Simulation summary

Within PBE0-D3(BJ)//ωB97X-D3(BJ), electron-impact polar dissociation of SbF gas to F⁻ + Sb⁺ (remark: not checked against measurements; an atom's spin-orbit lowering may be too small) is found to have a thermodynamic threshold energy at 0 K of 9.59 eV.
the gas-phase dissociative electron attachment e⁻ + phenol → C6H5O (SMILES Oc1[c]cccc1) + H⁻ was studied in CCSD(T)//ωB97X-D3(BJ) (remark: not checked against measurements), where its thermodynamic threshold energy at 0 K equals 4.10 eV.